Simulation summary

Calculations on GaZn$_{2}$Sc$_{3}$ in #164 with r2SCAN yield a nearest neighbours (Sc–Zn) of 2.82 Å and a nearest neighbours (Sc–Ga) of 2.88 Å.
Calculations on Ba2CuAu3As4 in P-4m2 with HSE06 yield a calculated band gap with spin-orbit coupling of 0.00 eV.
Calculations on AlRuCoMn in #216 with r2SCAN yield an interband ε2 (0.5 eV) of 57, an interband ε2 (0.75 eV) of 31, an interband ε2 (1 eV) of 23, an interband ε2 (1.25 eV) of 22, an interband ε2 (1.5 eV) of 23 and an interband ε2 (2 eV) of 27.
Calculations on AlGa$_{2}$Pd$_{8}$ in #12 with r2SCAN yield a nearest neighbours (Pd–Ga) of 2.46 Å and a nearest neighbours (Pd–Al) of 2.51 Å.